Computed values

At the HSE06 level, a defect pair of titanium on the zirconium site and a native oxygen interstitial (Ti_{Zr}–O_{i}) in monoclinic zirconia (P21/c) (charge +1, spin 1/2, about C1 symmetry, nucleus: Ti with 7 O at 1.87 to 2.35 Å, part of the defect, 2.98 Å from the atom with the most spin) shows a net spin on the atom (in its Voronoi cell) of -0.006 electrons, a net p spin on the atom (in its PAW sphere) of -0.001 electrons and a net d spin on the atom (in its PAW sphere) of -0.007 electrons. At the PBEsol level, the Mo impurity on the (110) surface of cubic W (tungsten) (Im-3m) (unreconstructed, with the step along [1-11], on the vicinal (5 4 -1) surface with terraces 11.6 Å wide, one Mo per 8.2 Å of step, with Mo as an adatom on the terrace) shows a height above the unrelaxed terrace of 1.76 Å and a shortest Mo-W distance of 2.43 Å. At the r2SCAN+rVV10 level, the band of the antisymmetric Si-O stretch of OH bonded to Si (mixed with the bend of OH bonded to Si; one mode per cell) at the reacting site after the step O-H* + SiMe3Cl → O-SiMe3* + HCl on amorphous SiO2 with 4.1 OH per nm² (1.5 nm² cell) (remark: one small patch, and a learned potential made the glass; the product may have lower forms) shows a mean length of the stretching bonds of 1.605 Å, a Cartesian force constant between the bond's two atoms (along the bond) of 30.2 eV/Å² and a share of the named motion in the band of 54 %. According to LAK + Landauer transport, O solute at the fcc Al Σ3 (112)[1-10] STGB (interstitial, 5.12 solute atoms per nm²) (remark: the same calculation in r2SCAN missed its lab check on pure metals' clean boundaries; the solute changed the boundary's structure; may not be converged) has a specific resistance added to the clean boundary's of 0.255 fΩ m², a specific resistance of 0.605 fΩ m², a mean electron reflection probability of 45.6 % and a Landauer conductance per area of 0.7530 ×10¹⁵ S/m². According to r2SCAN on r2SCAN+rVV10 geometries, a Pca2_1 HfO2 (101) slab in vacuum (8 cation layers) (polar axis c, at -1.5% biaxial strain, bare) (remark: not checked against measurements; it may have no barrier to the lower form; only metastable) has a vacuum level at the polarization's positive face minus that at its negative face of -2.88 eV. At the ωB97M-V/SMD//B3LYP-D4 with no outer waters level, the aqueous conversion of [TaO(C2H4NO2)2(OH)2]⁻ (pentagonal bipyramidal, singlet, ligand bound by 2 amine N and 2 carboxyl O) to [TaO(C2H4NO2)(C2H5NO2)(OH)3]⁻ (octahedral, singlet, ligand bound by 1 amine N and 1 carboxyl O, protonated at amine N) (balanced by liquid water; ligand, in any protonation state: glycinate) (remark: not checked against measurements) shows a standard Gibbs energy change at 25 °C of 24.0 kJ/mol. At the HSE06 level, a titanium monovacancy (V_{Ti}) in rutile (titanium dioxide) (net spin 1 μB at charge -1 and 0 μB at charge -2, in a metastable form at charge -2) (remark: one charge is never the lowest (negative U); depends on the cell's size; the host also self-traps holes; from an extrapolated curve; such barriers missed their lab check, and real ones can be far lower) shows a classical capture barrier from the configuration-coordinate curves (hole capture at charge -2) of 0.00 eV. According to r2SCAN molecular dynamics, the recoil ejection of Mo from the surface of (110)-oriented molybdenum with 4.8 × 10¹⁴ chlorine atoms/cm² added to its bare surface (kick along the outward normal to the Mo atom, which has 10 Mo-Mo and 2 Mo-Cl bonds to the surface and lies 1.82 Å below the highest atom, 0.84 nm² cell at 0 K, one trajectory after a recoil of 9.989 eV) has a magnetic moment within the Mo's atomic spheres (at 143.76 fs) of 4.46 μB, a magnetic moment within the Mo's atomic spheres (at 192.88 fs) of 4.52 μB and a magnetic moment within the Mo's atomic spheres (at 255.4 fs) of 4.55 μB. According to PBEsol at r2SCAN's lattice, sulfur on the silicon site (S_{Si}) in 4H-silicon carbide (P63mc) (4H polytype, charge 0, Cs symmetry, local vibrational mode: the 2nd highest of 4 found about its light atoms, mostly of atoms other than the defect's S, in a phonon gap) (remark: its lab check passed, but had no case like this) has a harmonic wavenumber of 698 cm-1. According to transition-state theory on r2SCAN+rVV10, the reaction Si-CH3 + H2S → Si-SH + CH4 of one molecule with one Si-CH3 bond in Si27C18O45H54 model of porous organosilicate glass (SiCOH) with two methyls for every three silicon atoms (at one 1.84 Å bond picked for a low transition state, with the attacked Si bonded to 3 O and 1 C, and the leaving C to 3 H and 1 Si at angles of 111°, 111° and 112° to the bond) (remark: not checked against measurements; the glass is a bond-switching model; no tunnelling or back reaction) has a log10 of the prefactor in s⁻¹ (including the zero-point term, 25 °C) of 11.7, a log10 of the rate constant in s⁻¹ (once the molecule is beside the bond, 400 °C) of -6.6, a log10 of the rate per bond in s⁻¹ (in equilibrium with the gas at 1 bar, 400 °C) of -10.7, a log10 of the prefactor in s⁻¹ (including the zero-point term, 400 °C) of 11.2, a log10 of the rate constant in s⁻¹ (once the molecule is beside the bond, 900 °C) of 0.8 and a log10 of the rate per bond in s⁻¹ (in equilibrium with the gas at 1 bar, 900 °C) of -3.8. At the r2SCAN + defect scattering theory level, the rearranged defect that began as C on W's site in Al5W (P6322) (remark: not checked against measurements; only the initial slope, as a whole at.% may add far less; a host atom left its site as it relaxed) shows a residual resistivity in the dilute limit (averaged over directions) of 88.4 μΩ cm per at.%, a residual resistivity in the dilute limit (along a) of 79.1 μΩ cm per at.% and a residual resistivity in the dilute limit (along c) of 107 μΩ cm per at.%. At the PBEsol level, Cr at the Σ13 (31-40)[0001] symmetric tilt grain boundary in hcp Ru (one solute atom per 0.83 nm²) (remark: the same calculation in r2SCAN missed its lab check) shows a segregation energy from a substitutional site in bulk Ru (negative if bound) (most stable site) of -0.45 eV. At the r2SCAN+rVV10 level, a T-phase (P42/nmc) Hf0.5Zr0.5O2 (100) film with 7 layers of metal ions and vacuum on both sides (indexed on a 3.6 × 3.6 × 5.2 Å cell, Hf and Zr in alternate planes, bare) (remark: not checked against measurements; it may have no barrier to the lower form; only metastable) shows an effective coordination number in cation layer 3 (counted from the surface, mean of both faces) of 6.75 and an effective coordination number in cation layer 4 (counted from the surface, mean of both faces) of 6.6. According to r²SCAN, an O atom (of a hydroxyl; neighbours Zn at 1.91 Å (which has 3 O), Zn at 1.95 Å (4 O); H at 0.968 Å; 0.97 Å from the defect) at interstitial H (charge +1; as a hydroxyl; nearest metals Zn at 2.5 Å, Zn at 2.6 Å, Ga at 3.3 Å, Zn at 3.4 Å and In at 3.4 Å) in amorphous InGaZnO4 with a low mass density of 5.24 g cm⁻³ (remark: such values missed their lab check; a learned potential made the glass; includes a lasting rearrangement of the glass; the sign means little, as η is near 1) has a quadrupole coupling C_Q of ¹⁷O of -6.67 MHz and a field-gradient asymmetry η of 0.97. At the RPBE//rev-vdW-DF2 level, the breakup of the adsorbed titanium complex Ti(cyclo[CCHCHCHCH])Cl3 into surface-bound TiCl3 and cyclo[CCHCHCHCH] fragments on Ti5Si3(0001) terminated by silicon and titanium (remark: this method puts whole depositions too far uphill; a bond is so stretched that an adsorbate may be little more than its pieces; the program warned about an electronic state) shows a reaction energy (each species adsorbed separately) of -0.67 eV. According to rev-vdW-DF2, Al(CH3)3Cl on Al-terminated NiAl(100) (remark: this method missed its lab check; a bond is so stretched that an adsorbate may be little more than its pieces; some starts fell apart, so it may be short-lived) has a formation energy (against Al(s), CH4(g), HCl(g) and H2(g)) of -1.30 eV. According to r²SCAN, an unsupported (100) film with a thickness of 0.2 nm, made of cubic Nb3Al (triniobium aluminide) (Pm-3n) (1 atomic layer, both faces Al/Nb-terminated) (remark: magnetic here, unlike the bulk, perhaps spuriously; functionals differ widely on its moments; another spin state competes) has a largest atomic magnetic moment of 0.96 μB, a lowest atomic magnetic moment (negative if opposed to the largest) of -0.01 μB and a net sum of the atomic magnetic moments (per 3-atom cell) of 0.96 μB. At the LAK on r2SCAN geometries level, a Zn atom (neighbours O at 1.93, 1.94 and 2.05 Å; H at 1.86 Å; nearest metal Zn at 2.91 Å; 1.86 Å from the defect) at an O vacancy holding one H (charge +1; as H on metal; the missing O was bonded to 2 In and 2 Zn; nearest metals In at 1.9 Å, Zn at 2.0 Å, Zn at 2.2 Å, In at 3.0 Å and Ga at 3.0 Å) in amorphous mixed oxide of indium, gallium and zinc in the atomic proportions 1:1:4 (remark: such values missed their lab check; a learned potential made the glass) shows a quadrupole coupling C_Q of ⁶⁷Zn of 31.1 MHz and a field-gradient asymmetry η of 0.28. According to PBEsol on HSE06 geometries, Ga on Al's site next to Mg on Al's site in θ-Al2O3 (C2/m) (charge 0, spin 1/2, on the Al site with 4 O at a mean 1.77 Å and the Al site with 6 O at a mean 1.93 Å, about C1 symmetry, nucleus: Ga with 4 O at 1.82 to 1.84 Å, part of the defect, 4.23 Å from the atom with the most spin) (remark: HSE06, which gave the structure, may spread the hole too far; the isotropic part lacks core polarization) has an isotropic ⁶⁹Ga hyperfine coupling a of -7.85 MHz and an axial ⁶⁹Ga hyperfine coupling b (A∥ = a + 2b) of 0.24 MHz. According to LAK on r2SCAN geometries, an O atom (bonded to 2 Ga and 1 Zn; 3.60 Å from the defect) at interstitial H (charge -1; as H on metal; nearest metals Ga at 1.5 Å, Ga at 2.5 Å, Ga at 2.7 Å, In at 2.9 Å and In at 3.2 Å) in amorphous mixed oxide of indium, gallium and zinc in the atomic proportions 2:3:1 (remark: such values missed their lab check; a learned potential made the glass; usually not the lowest form at this charge) has a quadrupole coupling C_Q of ¹⁷O of 4.28 MHz. According to r2SCAN ΔSCF, a defect pair of beryllium on the gallium site and fluorine on the oxygen site (Be_{Ga}–F_{O}) in β-gallium oxide (charge 0, on the Ga site with 4 O at 1.84 to 1.87 Å and the O site with 3 Ga at 1.84 to 1.94 Å, atom: Be with 3 O at 1.57 to 1.61 Å, part of the defect) (remark: such values missed their lab check, which had only other elements) has a core-level Be 1s binding-energy shift (relative to Be on Ga's site at charge -1) of 0.69 eV. According to LAK on r2SCAN geometries, an O atom (bonded to 3 In and 1 Ga; 3.41 Å from the defect) at an O vacancy (charge +2; the missing O was bonded to 2 In and 1 Zn; nearest metals Zn at 2.4 Å, Zn at 2.6 Å, In at 2.7 Å, In at 3.0 Å and In at 3.1 Å) in amorphous mixed oxide of indium, gallium and zinc in the atomic proportions 2:1:3 (remark: such values missed their lab check; a learned potential made the glass) has a quadrupole coupling C_Q of ¹⁷O of 2.00 MHz. According to r2SCAN+rVV10, antipolar orthorhombic (Pbca) Hf0.5Zr0.5O2 doped with 12.5 cat.% Tb, charge-compensated by oxygen vacancies on 3.12% of the O sites (stress-free, one quasi-random Hf14Zr14Tb4O62 cell) (remark: not checked against measurements) has an energy relative to the polar Pca21 phase of -1.8 meV per formula unit. According to r²SCAN, an O atom (bonded to 3 Ga; 2.72 Å from the defect) at an O vacancy holding one H (charge +1; as H on metal; the missing O was bonded to 3 Ga; nearest metals Ga at 1.8 Å, Ga at 1.9 Å, Ga at 2.2 Å, Ga at 3.6 Å and Ga at 3.8 Å) in a-InGaO (In:Ga = 1:5) (remark: not checked against measurements; a learned potential made the glass; without the cell's charged background, about 0.2 eV higher per unit of positive charge; with the core hole its sign may differ) has an initial-state O 1s binding-energy shift (relative to its element's mean in the defect-free film) of -0.36 eV and an initial-state O 1s binding-energy shift (relative to the same atom without the defect) of -0.10 eV. At the transition-state theory with Eckart tunneling on PW6B95-D3(BJ)//ωB97X-D3(BJ) level, the gas-phase protolysis Ti(N(CH3)2)3Cp + N2H4 → Ti(N(CH3)2)2(NH2NH)Cp + HN(CH3)2 (remark: the same calculation in ωB97M-V missed its lab check on rates) shows a log10 of the rate constant in cm³ molecule⁻¹ s⁻¹ (100 °C, high-pressure limit) of -26.1, a log10 of the rate constant in cm³ molecule⁻¹ s⁻¹ (200 °C, high-pressure limit) of -24.1, a log10 of the rate constant in cm³ molecule⁻¹ s⁻¹ (300 °C, high-pressure limit) of -22.7 and a log10 of the rate constant in cm³ molecule⁻¹ s⁻¹ (400 °C, high-pressure limit) of -21.7. At the ωB97M-V/SMD//B3LYP-D4 level, F⁻-induced Si–Si bond scission in the silicon model cluster Si(SiH3)(OH)2–SiH3 in water (2 further explicit waters, etchant at 1 mol/L, associative path) (remark: this method missed its lab check) shows a Gibbs energy of the product complex relative to the separated reactants (25 °C) of -93.9 kJ/mol. At the PBEsol on rescaled r2SCAN geometries level, Al3Hf (I4/mmm) (D022 structure) (remark: not checked against measurements) shows a bulk ballistic conductance per area at 300 K (along [110]) of 0.462 ×10¹⁵ S/m². At the r²SCAN level, a Zn atom (with a share of the trapped electrons; neighbours O at 1.96, 2.01 and 2.13 Å; nearest metal Zn at 2.41 Å; 2.05 Å from the defect) at an O vacancy with one H 2.2 Å away (charge -1; as H on metal; the missing O was bonded to 1 Ga and 3 Zn; the metals nearest to the vacant site are Zn at 1.5 Å, Zn at 1.9 Å, Zn at 2.1 Å, Ga at 2.3 Å and Ga at 3.4 Å) in a-GaZnO (Ga:Zn = 1:1) (remark: not checked against measurements; a learned potential made the glass; the structure isn't a minimum in HSE06; metals trap two of the electrons; without the cell's charged background, about 0.2 eV higher per unit of positive charge; with the core hole its sign may differ) shows an initial-state Zn 1s binding-energy shift (relative to its element's mean in the defect-free film) of 0.46 eV and an initial-state Zn 1s binding-energy shift (relative to the same atom without the defect) of 0.23 eV. According to DD-RSH-CAM, the titanium interstitial (Ti_{i}) in monoclinic Al7BN8 (Cm) (an ordered alloy) (remark: a lower state may be missing; a further charge may be stable; this method missed its lab check) has a highest stable charge of 4 e and a lowest stable charge of -2 e. According to r2SCAN+rVV10, the reaction Si-H + HBr → Si-Br + H2 of one molecule with one Si-H bond in hydrogenated amorphous SiCN with 21 atomic percent hydrogen (simulated as Si46N32C26H28) (at one 1.5 Å bond picked as typical, with the attacked Si bonded to H at 1.50, C at 1.78, C at 1.82 and C at 1.97 Å, and the leaving H to 1 Si) (remark: this method missed its lab check on reaction energies; the glass is a bond-switching model; this glass's gap and easiest reactions may be those of defects) has a reaction energy (from the free gas and the empty glass, with the by-product removed to the gas, negative if favourable) of -0.91 eV. At the r2SCAN+rVV10 level, the reaction SbH2* → SbH* + H* (decomposition of an adsorbed fragment; the group's H moves to a surface Si atom that is three or more bonds from its site, and its Sb atom bonds to a surface Si atom that is bonded to its site) at the two atoms of one dimer (Si-SbH2 and Si-H) on otherwise clean Si(001)-2×1 (2.36 nm² cell) (remark: not checked against measurements; a bare dimer is flat rather than buckled in some state) shows a reaction energy of -0.36 eV and a reaction energy (to the product, at the best site found) of -1.37 eV. At the r²SCAN level, a Zn atom (bonded to 3 O and 1 H; to 4 O without the defect; 1.94 Å from the defect) at an O vacancy holding one H (charge +1; as H on metal; the missing O was bonded to 1 Ga and 2 Zn; nearest metals Ga at 1.8 Å, Zn at 1.9 Å, Zn at 2.4 Å, Zn at 3.3 Å and Zn at 3.4 Å) in a-GaZnO (Ga:Zn = 1:2) (remark: not checked against measurements; a learned potential made the glass; without the cell's charged background, about 0.2 eV higher per unit of positive charge; with the core hole its sign may differ) shows an initial-state Zn 1s binding-energy shift (relative to its element's mean in the defect-free film) of 0.90 eV and an initial-state Zn 1s binding-energy shift (relative to the same atom without the defect) of 1.00 eV.